Calculated properties

* tantalum triselenide (space group Pmmn): r²SCAN+rVV10 (remark: elastically unstable) C44 7.5 GPa, C55 -8.2 GPa, C66 39.6 GPa
* K2AgBi (space group Cmcm): r²SCAN+rVV10 C11 38.3 GPa, C12 8.9 GPa, C13 6.1 GPa, C22 35.4 GPa, C23 18.6 GPa, C33 31.9 GPa
* Fe3Co (space group Imma): DFT (r2SCAN) C44 68.2 GPa, C55 131 GPa, C66 128 GPa
* Zr2AlN MAX phase: DFT (r2SCAN) C11 284 GPa, C12 78.6 GPa, C13 92.6 GPa, C33 260 GPa, C44 116 GPa